First-principles data

CH2OH adsorbed on Ru(0001) precovered with 2.9 CH2CHCH2 per nm², 1.02 nm² cell by rev-vdW-DF2 => shortest bond from adsorbate C to surface Ru 2.13 Å, shortest bond from adsorbate O to surface Ru 2.29 Å, longest C-H bond length within the adsorbate 1.15 Å, C-O bond length within the adsorbate 1.48 Å, O-H bond length within the adsorbate 0.99 Å